Calculated properties

B2 AuMg (Pm-3m) / DFT-PBEsol / cell parameter a 3.256 Å / crystallographic density D_x 10.64 g/cm³ / average nearest-neighbour interatomic distance 2.820 Å / separation of the closest pair of atoms 2.820 Å; vs expt.: a = 3.26 Å (CsCl type)
chalcopyrite ZnGeAs₂ (I4̄2d), (110)-oriented surface, film thickness 10.2 Å / DFT-PBE / conduction band minimum below the vacuum level 4.52 eV; vs expt.: ZnGeAs2 (chalcopyrite, I-42d): electron affinity = 4.2 eV
lacunar spinel Nb₄GaSe₈, Te_{Se} (3-fold site), Te doping level: 3.12% / GFN1-xTB (tight binding) / DOS within ~0.4 eV of E_F 0.966 states/eV per atom
monoclinic Zn₂CdSSe₂ (Cm), (010)-oriented surface, film thickness 8.1 Å / Stillinger-Weber (force field) / surface energy σ 0.93 J/m²
trigonal HfSTe (P3m1), 2D form, number of layers: 2 / PBE+D3(BJ) / cleavage energy E_cl 0.45 J/m²
orthorhombic TiZrSi₂ (Pmc2₁) / DFT-PBEsol (remark: doubtful: it includes the strain energy of another functional's geometry) / formation energy per atom -0.91 eV per atom
Hf6Al2CN (C2/m), (110) surface, 12.7 Å film / revPBE (remark: doubtful: it includes the strain energy of another functional's geometry) / surface energy σ 2.29 J/m²
tetragonal ZnRu₂Ge (P4/mmm) / DFT-PBE / cell parameter a 3.020 Å / c-axis length 6.084 Å / crystallographic density D_x 10.18 g/cm³ / average nearest-neighbour interatomic distance 2.600 Å / average nearest-neighbor distance around Ru (CN = 14) 2.796 Å